DFT results

r2SCAN+rVV10 predicts that HgSb₂ in P3̄m1 has a formation enthalpy of 0.04 eV atom⁻¹. r2SCAN meta-GGA gives Ca2Cu3AgGe4 in P-4m2 a DOS(E_F) of 0.35 per eV per atom. r2SCAN meta-GGA gives La₂Ni in C2/m a shear modulus of 12.1 GPa, a Young's modulus E of 32.3 GPa, a transverse contraction ratio of 0.34, a crystal density of 6.60 g/cm^3, a hydrostatic bulk modulus of 31.7 GPa and a universal elastic anisotropy (A_U) of 0.98. r2SCAN+rVV10 predicts that CaCuBi₂ in P4/nmm has an ε″ (interband, 0.5 eV) of 106, an ε″ (interband, 0.75 eV) of 58, an ε″ (interband, 1 eV) of 26, an ε″ (interband, 1.25 eV) of 12, an ε″ (interband, 1.5 eV) of 5.9 and an ε″ (interband, 2 eV) of 3.8. r2SCAN meta-GGA gives Hf₈AgZn₃ in P4/mmm a DOS(E_F) of 0.60 per eV per atom. r2SCAN meta-GGA gives La₄Au₅Ge₂ in P2/m an average La Bader charge of 1.61 e, an average Au Bader charge of -0.98 e and an average Ge Bader charge of -0.77 e. r2SCAN meta-GGA gives Sc₄Sb₂PSe in P2/m a shortest Sc–P distance of 2.69 Å, a shortest Sc–Se distance of 2.78 Å and a shortest Sc–Sb distance of 2.86 Å. r2SCAN shifted to the HSE06 gap gives iridarsenite (IrAs2) in P21/c a long-wavelength index of refraction of 4.07, an electronic contribution to the dielectric constant of 16.5, an index of refraction n for 589 nm light of 5.01, a long-wavelength birefringence of 0.184, a birefringence at 589 nm of 0.462 and a threshold energy for direct absorption of 1 per micrometer of 1.66 eV.